Q: What does DFT-r2SCAN give for orthorhombic Al2Pt3Rh (Pmc2_1, #26)?
A: The 11 component of the elastic stiffness tensor in Voigt notation is 336 GPa, the 12 component of the elastic stiffness tensor in Voigt notation is 191 GPa, the 13 component of the elastic stiffness tensor in Voigt notation is 169 GPa, the 22 component of the elastic stiffness tensor in Voigt notation is 331 GPa, the 23 component of the elastic stiffness tensor in Voigt notation is 161 GPa and the 33 component of the elastic stiffness tensor in Voigt notation is 330 GPa.

Q: What does r²SCAN+rVV10 give for orthorhombic AuYBaTe3 (Pnma, #62)?
A: The hole effective mass along [010] is 0.18 mₑ, the hole effective mass along [100] is 0.72 mₑ and the effective hole mass along the crystallographic c axis is 0.95 mₑ.

Task: estimate the r²SCAN+U+rVV10 result for orthorhombic Mn3Sb2O4I4 (Cmce, #64).
Answer: E_f -1.30 eV per atom

Q: What does DFT-r2SCAN give for Li4CuNBr2 (Immm)?
A: The Bader partial charge averaged over Li sites is 0.89 e, the Bader partial charge averaged over Cu sites is 0.23 e, the Bader partial charge averaged over N sites is -1.91 e and the Bader partial charge averaged over Br sites is -0.93 e.

Task: estimate the DFT-r2SCAN result for NiAs-type titanium(II) sulfide.
Answer: Bader partial charge averaged over Ti sites 1.47 e and Bader partial charge averaged over S sites -1.47 e

Task: estimate the r²SCAN+U result for monoclinic vanadium(III) oxyfluoride (VOF) (P2_1, #4).
Answer: 44 component of the elastic stiffness tensor in Voigt notation 69.7 GPa, 55 component of the elastic stiffness tensor in Voigt notation 72.0 GPa, 66 component of the elastic stiffness tensor in Voigt notation 130 GPa, 15 component of the elastic stiffness tensor in Voigt notation 1.4 GPa, 25 component of the elastic stiffness tensor in Voigt notation 1.1 GPa and 35 component of the elastic stiffness tensor in Voigt notation 0.1 GPa

Task: estimate the r²SCAN+rVV10 result for monoclinic HfRb2Br4F2 (C2/m, #12).
Answer: 4p-projected electron count per Rb site in the occupied bands 6.0, Rb 4p-band center vs. VBM (occupied states) -9.24 eV, 5d-projected electron count per Hf site in the occupied bands 1.8, Hf 5d-band center vs. VBM (occupied states) -3.09 eV, 4p-projected electron count per Br site in the occupied bands 5.5 and Br 4p-band center vs. VBM (occupied states) -1.42 eV

Q: What does DFT-r2SCAN give for hexagonal AlGaCa (P6_3mc, #186)?
A: The unscreened free-carrier plasma energy ħω_p is 2.13 eV, the minimum unscreened plasma energy over polarizations is 1.59 eV, the first (lowest) plasmon energy is 13.15 eV, the solar absorptance αs (opaque) is 42 %, the T_vis of a 10 nm film is 12 % and the width of the energy range where the principal components of Re ε differ in sign is 0.00 eV.

Task: estimate the DFT-r2SCAN result for Cu3Co3Te8 (R-3m).
Answer: g(EF) 0.40 per eV per atom

Task: estimate the DFT-r2SCAN result for orthorhombic Zn3Ba2 (Immm, #71).
Answer: Im ε_inter at ħω = 3 eV 11 and Im ε_inter at ħω = 5 eV 3.0

Task: estimate the r²SCAN+rVV10 shifted to the HSE06 gap result for tetragonal CuPb2O2Cl2 (I4/mmm, #139).
Answer: index of refraction at 589 nm for light polarized perpendicular to the c-axis 2.64 and refractive index nc at 589 nm 2.25

Q: What does DFT-r2SCAN give for Hf4NbC5 (I4/m)?
A: The unscreened free-carrier plasma energy ħω_p is 4.71 eV, the first (lowest) plasmon energy is 16.82 eV, the solar absorptance αs (opaque) is 54 %, the T_vis of a 10 nm film is 33 %, the width of the energy range where the principal components of Re ε differ in sign is 0.00 eV and the average interband ε₂ between 800 and 2500 nm is 9.5.

Q: What does r²SCAN+rVV10 give for trigonal YBa2S3 (P-3m1, #164)?
A: The real part ε1 of the complex permittivity for 633 nm light is 1.3 and the imaginary part of the dielectric constant at a wavelength of 633 nm is 0.55.

Q: What does r²SCAN+rVV10 give for triclinic Ta4SrS8 (P-1, #2)?
A: The partial DOS of Sr 4d states at EF per eV and Sr atom is 0.067, the partial DOS of Ta 5d states at EF per eV and Ta atom is 0.88 and the partial DOS of S 3p states at EF per eV and S atom is 0.12.

Task: estimate the DFT-r2SCAN result for monoclinic SnSc6Ge2Te3 (C2/m, #12).
Answer: partial DOS of Te 5p states at EF per eV and Te atom 0.060

Q: What does r²SCAN+rVV10 give for Ba2MgSb2 (Ibam)?
A: The effective hole mass along the crystallographic c axis is 0.31 mₑ, the hole effective mass along [010] is 0.49 mₑ and the hole effective mass along [100] is 1.0 mₑ.

Q: What does DFT-r2SCAN give for monoclinic NaCaBe2B2O6F (Cc, #9)?
A: The conduction-band density-of-states effective mass is 0.59 mₑ, the electron effective density of states (Nc) at 300 K is 1.1e+19 cm^-3, the ΔE to next CB is 0.77 eV, the mh* is 3.9 mₑ, the density-of-states mass md* for holes is 6.2 mₑ and the valence band effective density of states Nv at 300 K is 3.8e+20 cm^-3.

Q: What does DFT-r2SCAN give for trigonal Au2RhMg6 (P-3m1, #164)?
A: The real part ε1 of the complex permittivity for 633 nm light is -13 and the imaginary part of the dielectric constant at a wavelength of 633 nm is 19.

Q: What does r²SCAN+rVV10 give for rhombohedral AuK5Sb2 (R-3m, #166)?
A: The conduction-band density-of-states effective mass is 1.8 mₑ, the electron effective density of states (Nc) at 300 K is 6e+19 cm^-3, the ΔE to next CB is 0.93 eV, the mh* is 2.5 mₑ, the density-of-states mass md* for holes is 6.6 mₑ and the valence band effective density of states Nv at 300 K is 4.3e+20 cm^-3.

Q: What does r²SCAN shifted to the HSE06 gap give for RbPd(SO4)2 (P-1)?
A: The computed absorption edge offset above Eg is 0.03 eV, the absorption threshold for vertical transitions at α = 10 μm⁻¹ is 1.23 eV and the ideal PCE at 0.5 μm absorber thickness (direct transitions only) is 30.7 %.

Task: estimate the DFT-r2SCAN result for MnRu3Si2 (P4/mmm).
Answer: EFG tensor eigenvalue Vzz for Mn 1.39 ×10²¹ V/m², EFG asymmetry parameter η at the Mn site 0.09, Mn quadrupolar coupling constant CQ (absolute value) 11.1 MHz, highest NQR transition frequency for Mn 3.33 MHz, EFG tensor eigenvalue Vzz for Si -0.59 ×10²¹ V/m² and EFG asymmetry parameter η at the Si site 0.09

Q: What does DFT-r2SCAN give for Ni2Zn (P2/m)?
A: The Ni–Ni nearest-neighbor distance is 2.47 Å and the shortest Ni–Zn bond length is 2.47 Å.

Q: What does DFT-r2SCAN give for hexagonal Ga3Zn3Pd2Rh (P-62m, #189)?
A: The reflectance at 450 nm is 50 %, the reflectance at 550 nm is 60 %, the reflectance at 633 nm is 59 % and the reflectance at 650 nm is 60 %.

Q: What does r²SCAN + spin-orbit coupling give for hexagonal HgRb6Se4 (P6_3mc, #186)?
A: The valence-band spin splitting is 16 meV, the k-linear spin-splitting coefficient of the valence band is 0.18 eV Å and the magnitude of the conduction-band spin splitting is 0.00 meV.